Sn6In12Ca [R-3] by r²SCAN -> density of states at the Fermi level 0.45 per eV per atom
In2SnTe4 [P-42m] by HSE06 -> computed Eg^dir 1.22 eV, computed band gap in the presence of spin-orbit coupling 0.16 eV, computed lowest direct bandgap including spin-orbit interaction 1.19 eV
Ir2RhFe [I4/mmm] by r²SCAN -> atomic volume 13.7 Å³ per atom
Na3Sm2YS6 [C2/m] by r²SCAN -> atomic volume 23.4 Å³ per atom
NaRaBS3 [C2/m] by r²SCAN -> ΔHf -1.46 eV atom⁻¹
Ga2SeS [P-3m1] by r2SCAN+rVV10 -> computed Eg^dir 1.79 eV
InNi2Lu2 [Cmmm] by r²SCAN -> shortest Ni–Ni distance 2.40 Å, Lu–Ni nearest-neighbor distance 2.74 Å, Ni–In nearest-neighbor distance 2.77 Å
PdCa2Si [Amm2] by r²SCAN -> product of resistivity and electron mean free path along the least favourable axis 54.6 ×10⁻¹⁶ Ω m²
Na3MoP2O8 [P-3m1] by HSE06 -> largest magnitude of the magnetisation integrated over one Mo-centred atomic sphere 1.72 μ_B
Sc2I2Br [C2/m] by r2SCAN+rVV10 -> n(Sc 3d) per atom summed over filled states 1.8, mean energy of the filled scandium 3d states measured from the valence band edge -1.85 eV, n(I 5p) per atom summed over filled states 5.3, mean energy of the filled iodine 5p states measured from the valence band edge -3.68 eV, n(Br 4p) per atom summed over filled states 5.4, mean energy of the filled bromine 4p states measured from the valence band edge -5.05 eV
AlZn4Ag2 [R-3m] by r²SCAN -> average QTAIM atomic volume of Ag 17.8 Å³, average QTAIM atomic volume of Zn 15.4 Å³, average QTAIM atomic volume of Al 13.7 Å³
RhS2 [Pnma] by r2SCAN shifted to the HSE06 gap -> static index of refraction (electronic only) 3.90, optical dielectric constant 15.2, optical constant n at 589 nm 4.57, Δn (long-wavelength limit) 0.404, Δn(589 nm) 0.521, direct absorption edge (α = 1 μm⁻¹) 1.44 eV
Ga2IrSc8 [C2/m] by r²SCAN -> bulk modulus K 77 GPa
Ba5As3H [P6_3/mcm] by HSE06 -> computed Eg^dir 1.11 eV, computed band gap in the presence of spin-orbit coupling 1.10 eV
Sr2Ge2Sb [P4/mbm] by r2SCAN+rVV10 -> ε2 at 3 eV excluding the intraband (Drude) term 8.0, ε2 at 5 eV excluding the intraband (Drude) term 5.1
InWNb14 [P4/mmm] by r²SCAN -> mean atoms-in-molecules (AIM) charge on Nb 0.12 e, mean atoms-in-molecules (AIM) charge on W -0.94 e, mean atoms-in-molecules (AIM) charge on In -0.77 e